Crystal	Case	Functional	Remark	Result
clean Ru(0001)	reaction RuO4 → RuO3* + O* at a full inhibitor layer of hexafluoroacetylacetone (enol) (bound by Hhfac → C5HO2F6* + ½ H2; 2.5 per nm²), 1.57 nm² cell	r²SCAN+rVV10	not checked against measurements; from a constrained structure, not a true saddle; the top may be a constrained point on the way into the layer	transition-state energy relative to the separated reactants 0.19 eV; ΔE‡ shift of the TS level by the inhibitor (inhibited − uninhibited, best site on each) 5.45 eV
a-SiO<sub>2</sub> (4.1 OH/nm²)	reaction O-H* + Mo(NtBu)2(NMe2)2 → O-Mo(NtBu)2(NMe2)* + HNMe2 (Mo(NtBu)2(NMe2)2 = bis(tert-butylimido)bis(dimethylamido)molybdenum) at a full inhibitor layer of trimethoxy(propyl)silane (bound by Si(nPr)(OMe)3 + H* → SiC5H13O2* + CH4O; 2.8 per nm²), less one molecule per cell,, 1.45 nm² cell	optB88-vdW//r²SCAN+rVV10	not checked against measurements; one patch of a glass that a learned potential made; the slab has a lower form	transition-state energy relative to the separated reactants -0.60 eV; reaction barrier from the adsorbed state 0.77 eV; reaction energy with the products still adsorbed, referenced to the separated reactants -1.19 eV; energy of the separated products relative to the separated reactants -0.03 eV